Calculated properties

Compound & Symmetry & System & Method & Remark & Result \\
\hline
cubic ZrRuFeGe & F-43m & - & PBEsol & without LO-TO splitting & ω_max(Γ) 240 cm⁻¹ \\
TaPdAg & I4mm & - & WC & - & mean atomic volume 16.2 Å^3/atom \\
trigonal Nb3CoNi2Si3 & P3m1 & - & SevenNet-0 (machine-learned potential) & - & second-order elastic constant C11 165.4 GPa; second-order elastic constant C12 119.0 GPa; second-order elastic constant C13 128.9 GPa; second-order elastic constant C33 199.6 GPa; second-order elastic constant C44 -67.48 GPa \\
monoclinic Zr2PtCo & P21/m & - & r2SCAN & - & ρ_calc 10.25 g/cm3; mean nearest-neighbour (NN) spacing 2.668 Å; unit-cell parameter a 5.374 Å; lattice constant b 4.141 Å; cell length c 6.730 Å; β (conventional cell) 109.2 degrees \\
triclinic CdGaAlSe3Te & P1 & - & MS0 & - & formation enthalpy -0.67 eV atom⁻¹ \\
Ti6NbAl5 & Cmmm & - & r2SCAN & - & ρ_calc 4.375 g/cm3; mean nearest-neighbour (NN) spacing 2.720 Å; unit-cell parameter a 4.522 Å; lattice constant b 13.63 Å; cell length c 6.342 Å; average nearest-neighbor distance at the 14-coordinate Nb site 2.926 Å \\
hexagonal NdRh6Ge4 & P-6m2 & - & SevenNet-0 (machine-learned potential) & - & compression modulus 168 GPa \\
hexagonal Pd5AuGe3 & P63/mcm & at a pressure of 2.5 GPa & vdW-DF2 & - & electronic DOS in a window of about ±0.4 eV centered on the Fermi energy 0.551 states/eV per atom \\